crystal & space group & method & remark & r2SCAN spin Hall conductivity with spin polarization parallel to the spin current [ħ/e S/cm] & r2SCAN SHC [ħ/e S/cm] \\
\hline
Sb3OSe3 & P63/m, No. 176 & r2SCAN, intrinsic part, bands filled at 300 K & - & 353 & 129 \\
HgGe2Bi2 & I4/mmm, No. 139 & r2SCAN, intrinsic part, bands filled at 300 K & - & 9 & 42 \\
1T-molybdenum disulfide & - & r2SCAN, intrinsic part, bands filled at 300 K & - & 118 & -121 \\
Zr5AgPb3 & P63/mcm & r2SCAN, intrinsic part, bands filled at 300 K & without its moments & 51 & -199 \\
La2O & P4/mmm, No. 123 & r2SCAN, intrinsic part, bands filled at 300 K & - & 36 & 8 \\
ThAl4C4 & I4/m, No. 87 & r2SCAN, intrinsic part, bands filled at 300 K & - & 0 & 11 \\
IrTe2 (iridium ditelluride) & C2/m, No. 12 & r2SCAN, intrinsic part, bands filled at 300 K & - & 46 & 50 \\
In4SbSe3 & I4/mmm & r2SCAN, intrinsic part, bands filled at 300 K & - & 86 & 99 \\